According to r²SCAN, the silver gallium aluminum selenide Ag₃Ga₂AlSe₆ [I4̄] has an electron effective mass for density of states calculations of 0.13 m₀, an effective density of states for electrons at T = 300 K of 1.2e+18 per cm³, an energy separation to the next conduction band of 1.37 eV, a hole effective mass of 0.77 m₀, a m*_DOS,h of 0.89 m₀ and a Nv at 300 K of 2.1e+19 per cm³.
According to r²SCAN+U, Na₂VO₈P₂ [P2₁/c] has an electron effective mass for density of states calculations of 14 m₀, an effective density of states for electrons at T = 300 K of 1.4e+21 per cm³, an energy of the next same-spin conduction band above the lowest conduction band of 0.00 eV, a separation between the spin-up and spin-down conduction band minima of 0.02 eV, a hole effective mass of 8.6 m₀ and a m*_DOS,h of 5.0 m₀.
At the r²SCAN level, Sr3Cu2O5 [Immm] shows an electron effective mass for density of states calculations of 9.1 m₀, an effective density of states for electrons at T = 300 K of 6.9e+20 per cm³, an energy of the next same-spin conduction band above the lowest conduction band of 0.74 eV, a hole effective mass of 1.0 m₀, a m*_DOS,h of 7.0 m₀ and a Nv at 300 K of 4.6e+20 per cm³.
According to r²SCAN, CaZnIrO5 [C2/c] has an electron effective mass for density of states calculations of 2.4 m₀, an effective density of states for electrons at T = 300 K of 9.3e+19 per cm³, an energy of the next same-spin conduction band above the lowest conduction band of 0.07 eV, a hole effective mass of 2.9 m₀, a m*_DOS,h of 5.7 m₀ and a Nv at 300 K of 3.4e+20 per cm³.